DFT results

Formula	Symmetry	System	Theory	Remark	Result
RbMgBi	P4/nmm	-	r2SCAN	-	calculated band gap 0.84 eV
Zr2Ag3	P4/nmm	-	HSE12s	-	calculated band gap 0.00 eV
V10NiPt	P-1	-	GAM	doubtful: it includes the strain energy of another functional's geometry	energy of mixing from V5Pt and V5Ni in the C2/m structure 0.463 meV/atom
Sn4PbTe5	I4	-	HISS	doubtful: the cell's symmetry or starting geometry may have kept it from a lower structure	calculated band gap 0.47 eV
Ge3C	P3m1	-	PBEsol	-	energy of formation 1.00 eV per atom
Zr2Sn	I4/mmm	-	MACE-MPA-0 (machine-learned potential)	-	volume 22.4 Å³ per atom
PtCoO2	R-3m	+3% biaxial strain in the (10-10) plane, other dimensions held	PET-OMat-S (machine-learned potential)	-	energy relative to the unstrained cell 30.27 meV/atom; mean in-plane stress, positive in tension 14.37 GPa
Rb4Pd2SeS3	Cm	-	r2SCAN	-	volume 27.3 Å³ per atom
Ti3CuAl2	P3m1	-	r2SCAN	without LO-TO splitting	top optical phonon 352 cm⁻¹
La3GaO	P4/mmm	-	r2SCAN	-	resistivity times mean free path, ρλ (along c) 21.45 10⁻¹⁶ Ω m²
K2Mg2PAs	P4mm	-	PET-MAD-S 1.6 (machine-learned potential)	-	elastic constant C44 16.45 GPa; Poisson's ratio (Hill average) 0.211; longitudinal speed of sound in a polycrystal 4.907 km/s; transverse speed of sound in a polycrystal 2.969 km/s; elastic Debye temperature 330.4 K
Sc2InGaN4	Cmmm	-	r2SCAN	-	shear modulus (Hill average) 132.1 GPa; Young's modulus (Hill average) 324.8 GPa; Poisson's ratio (Hill average) 0.230; longitudinal speed of sound in a polycrystal 7.884 km/s; transverse speed of sound in a polycrystal 4.672 km/s
Mg2ScPd3	P4/mmm	-	MACE-MPA-0 (machine-learned potential)	-	volume 16.8 Å³ per atom
Ti6Mo2CuNi3	I4mm	-	r2SCAN+rVV10	-	energy of formation -0.23 eV per atom
Zr4N3	I4/mmm	-	PET-MAD-S 1.6 (machine-learned potential)	-	shear modulus (Hill average) 123.9 GPa; Young's modulus (Hill average) 305.4 GPa; elastic constant C11 394.1 GPa; elastic constant C12 80.27 GPa; elastic constant C13 94.85 GPa; elastic constant C33 382.3 GPa
Al2BAs3	P3m1	-	r2SCAN	-	lowest optical phonon at the zone centre (negative if imaginary) 70.29 cm⁻¹; mean lattice thermal conductivity at 300 K 34.74 W/(m K); lattice thermal conductivity across the c axis at 300 K 36.76 W/(m K); lattice thermal conductivity along the c axis at 300 K 30.69 W/(m K); mean lattice thermal conductivity at 300 K with a single isotope of each element 34.91 W/(m K)
Ta3S2	I4/mmm	on the lattice of V3S2	HSE12s	-	density of states within about 0.2 eV of the Fermi level 0.382 states/eV per atom
Fe2InB2	Cmmm	on the lattice of Fe2AlB2	LDA	-	density of states within about 0.2 eV of the Fermi level 0.736 states/eV per atom; spin polarisation near the Fermi level -41.63 %; largest spin moment on one atom 0.679 μB
Cu2GaBTe4	I-4	+1% uniaxial strain along [100], other dimensions held	B3PW91	-	calculated smallest direct gap 2.045 eV
EuNi3	R-3m	-	HSE06	-	spin polarisation near the Fermi level -37.98 %; largest spin moment on one atom 6.850 μB
Zn3Mg	P63/mmc	on the lattice of Zn3Al	HSE06	-	calculated band gap 0.00 eV
SnSe	P3m1	+1.2% biaxial strain in the (0001) plane	rMS-RPBEl	-	density of states within about 0.2 eV of the Fermi level 0.043 states/eV per atom
Sr4Au2AsP	P2/m	-	HSE06	-	energy of formation -0.95 eV per atom
MgZnO2	I-42d	-	r2SCAN	-	lowest optical phonon at the zone centre (negative if imaginary) 155.2 cm⁻¹; mean lattice thermal conductivity at 300 K 29.63 W/(m K); lattice thermal conductivity across the c axis at 300 K 28.90 W/(m K); lattice thermal conductivity along the c axis at 300 K 31.08 W/(m K); mean lattice thermal conductivity at 300 K with a single isotope of each element 31.44 W/(m K)